Calculated properties

quartz (SiO2) (P3_221, no. 154), carbon dopant on a silicon site (C_Si), charge +1, C1 symmetry, local vibrational mode: the highest of 2
functional: r²SCAN
remark: its lab check passed, but had no case like this
ω_harm: 1531 cm⁻¹
vibrational frequency in the harmonic approximation with the defect's C labelled as ¹³C rather than ¹²C: 1491 cm⁻¹
harmonic LVM frequency with one ¹⁶O located 1.27 Å from the defect C replaced by ¹⁸O: 1518 cm⁻¹

gaseous ZrHF3, name: trifluorohydridozirconium
functional: binary-encounter-Bethe (BEB) theory on Hartree-Fock orbitals with an ωB97M-V threshold
remark: not checked against measurements; Hartree-Fock's electronic state may differ from DFT's
Maxwellian EII rate coefficient at kT_e = 2 eV: 4.9e-17 m³/s
Maxwellian EII rate coefficient at kT_e = 3 eV: 5.3e-16 m³/s
Maxwellian EII rate coefficient at kT_e = 5 eV: 4.6e-15 m³/s
Maxwellian EII rate coefficient at kT_e = 10 eV: 3.1e-14 m³/s

gas-phase oxygen transfer Ru(tmm)(CO)2 + N2O → RuO(tmm)(CO)2 + N2, tmm: trimethylenemethane
functional: ωB97M-V//ωB97X-D3(BJ)
remark: this method missed its lab check on activation energies
activation enthalpy ΔH‡ at 298 K for the singlet pathway from isolated reactants: 115.9 kJ/mol

wurtzite-structure ZnO containing 25 at.% lithium and 25 at.% indium relative to total cations, stress-free, one quasi-random Zn24Li12In12O48 cell
functional: LDA
remark: not checked against measurements; the gap is narrow, which makes responses unsure
piezoelectric coupling coefficient k_t^2: 19.0 %

(331)-oriented cubic PtAl2 surface (Fm-3m, no. 225), outer planes as cut: Pt/Al/Al/Pt at depths of 0.0/0.3/1.0/1.4 Å
functional: r2SCAN+rVV10//rev-vdW-DF2
remark: not checked against measurements
WF: 4.47 eV

surface dissociation step CH3CH(CH2)NC(CH3)NCH(CH3)CH3* + * → CH3CH(CH3)NC(CH3)NC(CH2)CH3* + H* on Co/Si-terminated CoSi(100)
functional: harmonic transition-state theory on rev-vdW-DF2
remark: this method missed its lab check on barriers; the barrier may be too low, as DFT didn't follow the whole path
lg(k_fwd/s⁻¹) at 200 °C: 5.5
lg(k_fwd/s⁻¹) at 300 °C: 6.8
lg(k_fwd/s⁻¹) at 400 °C: 7.7
log10 of the reverse rate coefficient in s⁻¹ per surface site at 300 °C, for unit coverages of the reacting species: 5.1

amorphous InGaZnO4 of low density (5.24 g/cm³), nearest metal to an H on metal at an O vacancy holding two H (charge 0)
functional: HSE06 ΔSCF on r2SCAN geometries
remark: not checked against measurements; a learned potential made the glass; most sites include a lasting rearrangement of the glass
average Zn 2p chemical shift at 5 zinc sites from the mean zinc binding energy in the defect-free film: 0.03 eV
minimum Zn 2p core-level binding-energy shift over 5 Zn sites (relative to the Zn mean in the defect-free film): -0.38 eV
maximum ΔE_B(Zn 2p) over 5 Zn-occupied sites, referenced to the mean for Zn in the defect-free film: 0.65 eV
1σ of the Zn 2p CLS (N = 5 sites with Zn as that atom): 0.38 eV

HBr on rutile-phase SnO2(110) bearing 4.7 singly coordinated OH and 4.7 bridging OH per nm², coverage 0.78 per nm², intact
functional: r2SCAN+rVV10
remark: at best metastable, as a reacted form is lower in r2SCAN+rVV10
min. d(H···O), H-bond with the adsorbed molecule's Br-H as the donor: 1.88 Å
largest-magnitude change in Br-H bond length on adsorption (signed): 0.025 Å

H–Fe pair (neutral atoms, isolated), lowest electronic state found, classical scattering by the repulsive part of the potential, by centre-of-mass energy
functional: scalar-relativistic LDA
remark: not checked against measurements
σ_MT(E = 100 eV): 0.737 Å²
σ_MT(E = 300 eV): 0.347 Å²
σ_MT(E = 1000 eV): 0.120 Å²
σ_MT(E = 3000 eV): 0.0346 Å²

H2O2 adsorption on Si(100)-2×1 with a single H on each atom of every dimer, coverage 0.85 per nm², intact
functional: ωB97M-V//r2SCAN+rVV10
remark: not checked against measurements; at best metastable, as a reacted form is lower in r2SCAN+rVV10
binding energy to the surface (negative if bound): -0.30 eV

cubic C (Fd-3m, no. 227), substitutional strontium impurity (Sr_C), charge -1, 1 unpaired electron
functional: r2SCAN + T-matrix
remark: not checked against measurements; leaves out scattering by the defect's spin or reorientation; its structure depends on the supercell's size
resonance frequency for phonon scattering: 3.7 THz

In-doped wurtzite Al0.83Sc0.17N with In on 12.5% of cation sites, stress-free, one quasi-random Al34Sc8In6N48 cell
functional: PBEsol
remark: not checked against measurements
a-axis lattice constant: 3.233 Å
unit-cell edge c: 5.108 Å